First-principles data

Mg₂TaO₃ (space group No. 12) by LAK (remark: doubtful: a missing or small moment may come from starting with too little spin, or none) => mean density of states in a window of roughly ±0.4 eV centred on EF 0.294 states/eV per atom
Sn4Zn4Te3Se5 (space group Cm) by vdW-DF => mean density of states in a window of roughly ±0.4 eV centred on EF 0.097 states/eV per atom
LaH₂Br (space group No. 166) by TASK => hole conductivity effective mass (directional harmonic mean) 0.584 m₀
Sr₃Zn₄Si₂ (space group No. 12), pressure: 6 GPa by DFT (r2SCAN) => a-axis length 11.14 Å, b-axis length 4.237 Å, c 8.532 Å, calculated density 4.927 g cm⁻³, mean distance to the closest neighbouring atom 2.689 Å, minimum first-shell distance around Si 2.431 Å